First-principles data

formula, space group, system, theory, remark, change in the fault energy per 1% of sites (estimated for a dilute random solution) [mJ/m²]
cubic Pt (platinum), Fm-3m, Mo replacing Pt at the coherent twin interface with (111) twin plane, DFT (r2SCAN), this method missed its lab check; the reference site may not be converged, -3.6
hexagonal Ti (titanium), P6_3/mmc, substitutional Pb solute on the Ti site at the (0001) deformation fault (I2), DFT (r2SCAN), this method missed its lab check; this method probably overstates the magnetism, -38.8